Calculated properties

NiScAlO$_4$ (space group Imma, #74) by r2SCAN+U -> Ni 3d orbital occupancy per atom 8.2, band center ε_3d − E$_{VBM}$ of occupied Ni states -2.80 eV, Sc 3d orbital occupancy per atom 1.2, band center ε_3d − E$_{VBM}$ of occupied Sc states -3.65 eV, Al 3p orbital occupancy per atom 0.7, band center ε_3p − E$_{VBM}$ of occupied Al states -4.16 eV